LaYBiTe (space group #160) by r2SCAN+D3(BJ) -> DOS within ~0.4 eV of EF 0.453 states/eV per atom
graphite (C) (space group P63/mmc), Zn substituting for C (site 1 of 2), 1 in 48 by rVV10 (remark: doubtful: the moment doesn't fit the electron count, so bands are partly filled on this k-mesh) -> total spin magnetic moment of the cell 1.545 μ_B, largest on-site spin moment 0.132 μ_B
Zr4ZnGa (space group #97), neutral native zinc interstitial, 24-atom simulation cell by r2SCAN meta-GGA -> largest host-atom relaxation distance 0.459 Å
2H-CuAlO2 (space group P63/mmc), Rh substituting for Cu, 25% Rh by r2SCAN meta-GGA -> a-axis lattice constant 2.824 Å, lattice parameter c 11.49 Å, doped-site bond distance d_avg, averaged over the 2 nearest neighbours 2.039 Å, relative variation of the volume per atom 0.249 %
MgV4S8 (space group #216), tellurium replacing sulfur (4-fold site), substitution level 1/32 by r2SCAN meta-GGA -> calculated largest spacing between adjacent energy levels near the Fermi level 0.336 eV, calculated highest occupied to lowest unoccupied eigenvalue gap 0.336 eV
Sc8PTe3S3 (space group R-3m), neutral Sc vacancy (next to 3 S), 30-atom cell by r2SCAN meta-GGA -> mean outward relaxation of the nearest neighbours around the defect 0.014 Å, largest host-atom relaxation distance 0.140 Å
MgAu5Bi (space group #123), neutral gold vacancy (10-fold site), 28-atom supercell, referenced to the pure elements by PET-MAD-S 1.6 (machine-learned potential) -> E_f 0.52 eV
In6AlPAs6 (space group #44), neutral native phosphorus interstitial, 28-atom simulation cell by DFT (PBEsol) (remark: doubtful) -> total spin magnetic moment of the cell 0.315 μ_B, largest on-site spin moment 0.065 μ_B